According to DFT-HSE06, Sn_Mo in free-standing monolayer 2H-MoTe2 (remark: the spin is unsure; such sites, shapes and spins missed their lab check) has a total magnetic moment (spin only) in charge state +1 of 3 μ_B. At the optB88-vdW//rev-vdW-DF2 level, CH3NCCH2 adsorbed on Al-terminated RuAl(100) (remark: the same calculation in rev-vdW-DF2 missed its lab check on binding energies) shows a harmonic free energy of adsorption at 10 Pa and 200 °C of -1.12 eV, a harmonic free energy of adsorption at 10 Pa and 300 °C of -0.82 eV and a harmonic free energy of adsorption at 10 Pa and 400 °C of -0.53 eV.